DFT results

compound  space group  functional  bulk modulus [GPa]
Al5Ag3  P2/m  PET-MAD-S 1.6 (machine-learned potential)  96
ZnCd2MgS4  R3m  GGA-PBEsol  63
NbPt4  I4/m  GGA-PBEsol  280
CdK2GeS4  C2  HSE  26
Ta2Y3La2O12  C2/m  SevenNet-l3i5 (machine-learned potential)  143
BiSc4As2Te  Cmmm  GGA-PBEsol  79
CdMgSeTe  I212121  PET-OMAD-S (machine-learned potential)  42
SnRhSr  P4/nmm  HSE  53
Al3Sc2GaN6  P3m1  r²SCAN  244
Zn3HgCd3Se7  R3m  GGA-PBEsol  56
CuCo2Mg3  Cmmm  GGA-PBEsol  97
Ga5P4Sb  R3m  GGA-PBEsol  73
In2La3Ge  P-3m1  GGA-PBEsol  57
CsInO2  R-3m  PBEsol+D3  96
CdKRbO2  I4mm  GGA-PBEsol  30
CdRb2O2  I4/mmm  MACE-MPA-0 (machine-learned potential)  20
nickel monoboride  I41/amd  PET-OMAD-S (machine-learned potential)  271
Al5GaAs6  Pmm2  PET-OMAD-S (machine-learned potential)  67
IrW  P4/mmm  PET-OMAD-S (machine-learned potential)  334
Zn2MgAsClI2  Pm  PET-OMAD-S+D3(BJ) (machine-learned potential)  29
In4PAs2Sb  R3m  GGA-PBEsol  53
MgCd2AsClI2  Pm  PET-MAD-S 1.6 (machine-learned potential)  21
Ru5Ge  P2/m  HSE  289
Cd3BeTeS3  R3m  PBEsol+D3  66
SnGeSi4  I-4m2  GAM  75
Al4AuMg  C2/m  MACE-MPA-0 (machine-learned potential)  78
HfPdCuGa  F-43m  MACE-MPA-0 (machine-learned potential)  138
Ga3AlNbZr  R3m  PET-MAD-S 1.6 (machine-learned potential)  127
Cd3ZnBe2Te6  P1  r²SCAN  47
Au3KS2  P-3m1  GGA-PBEsol  16
CdPd2Pt  P4/mmm  rev-vdW-DF2  164
Co3Ni5  P2/m  GGA-PBEsol  236